Computed values

r²SCAN gives AuNaGe<sub>2</sub>Cl<sub>6</sub> (space group Pa-3) (window: 120 400) (remark: with a line 69% as strong at 220 cm⁻¹) a frequency of the most intense Raman mode in the 120–400 cm⁻¹ range of 385 1/cm.
r²SCAN gives CaV4O11 (space group Cmcm) (window: 120 400) a frequency of the most intense Raman mode in the 120–400 cm⁻¹ range of 153 1/cm, an absolute Raman efficiency of the dominant line in the 120–400 cm⁻¹ window of 708.2 10⁻⁹ per cm and steradian, a total Raman scattering efficiency in the 120–400 cm⁻¹ range (excluding LO modes) of 1604.0 10⁻⁹ per cm and steradian, a fraction of the full spectrum's integrated Raman intensity due to the strongest line from 120 to 400 cm⁻¹ of 23 % and a frequency of the highest optical mode at q = 0 neglecting LO–TO splitting of 1085 1/cm.
r²SCAN predicts that Ca<sub>2</sub>V<sub>2</sub>O<sub>7</sub> (calcium pyrovanadate) (space group P-1) (remark: with a line 93% as strong at 339 cm⁻¹) has a frequency of the most intense Raman mode in the 120–400 cm⁻¹ range of 384 1/cm.